{"formula": "Ag2ZnSnS4", "sg": "I-42m", "case": "+1.5% biaxial strain in the (001) plane", "xc": "WC", "remark": "without LO-TO splitting", "highest-frequency Γ mode without LO–TO splitting [1/cm]": 324}
{"formula": "beta-HfMo2O8", "sg": "C2/c", "case": "+1% biaxial strain in the (001) plane", "xc": "DFT-r2SCAN", "remark": "without LO-TO splitting", "highest-frequency Γ mode without LO–TO splitting [1/cm]": 1026}
{"formula": "ordered Mg0.75Zn0.25S", "sg": "R-3m", "case": "on the lattice of Mg3ZnSe4", "xc": "PET-MAD-S 1.6 (machine-learned potential)", "remark": "without LO-TO splitting", "highest-frequency Γ mode without LO–TO splitting [1/cm]": 337}
{"formula": "LaHgSbO", "sg": "P4/nmm", "xc": "DFT-PBEsol", "remark": "without LO-TO splitting", "highest-frequency Γ mode without LO–TO splitting [1/cm]": 342}
{"formula": "CoPt8", "sg": "I4/mmm", "case": "+1.5% biaxial strain in the (001) plane", "xc": "DFT-PBEsol", "remark": "without LO-TO splitting", "highest-frequency Γ mode without LO–TO splitting [1/cm]": 179}
{"formula": "MoZn2Al", "sg": "P4/mmm", "case": "+4.5% shear strain between [100] and [001]", "xc": "DFT-r2SCAN", "remark": "without LO-TO splitting", "highest-frequency Γ mode without LO–TO splitting [1/cm]": 345}
{"formula": "NbAu5", "sg": "Cmmm", "case": "-2.4% uniaxial strain along [001], other dimensions held", "xc": "DFT-PBEsol", "remark": "without LO-TO splitting", "highest-frequency Γ mode without LO–TO splitting [1/cm]": 182}
{"formula": "A15 trichromium silicide", "case": "-2% biaxial strain in the (111) plane", "xc": "PET-OMAD-S (machine-learned potential)", "remark": "without LO-TO splitting", "highest-frequency Γ mode without LO–TO splitting [1/cm]": 478}
{"formula": "Cd3SnSe4", "sg": "I-42m", "xc": "PET-OMAD-S (machine-learned potential)", "remark": "without LO-TO splitting", "highest-frequency Γ mode without LO–TO splitting [1/cm]": 178}
{"formula": "CoPt4Ni", "sg": "P4/mmm", "xc": "DFT-HSE06", "remark": "without LO-TO splitting", "highest-frequency Γ mode without LO–TO splitting [1/cm]": 244}
{"formula": "lithium zinc phosphate", "sg": "I-4", "xc": "DFT-r2SCAN", "remark": "without LO-TO splitting", "highest-frequency Γ mode without LO–TO splitting [1/cm]": 1025}
{"formula": "NbTiGe2", "sg": "P2/m", "xc": "DFT-HSE06", "remark": "without LO-TO splitting", "highest-frequency Γ mode without LO–TO splitting [1/cm]": 304}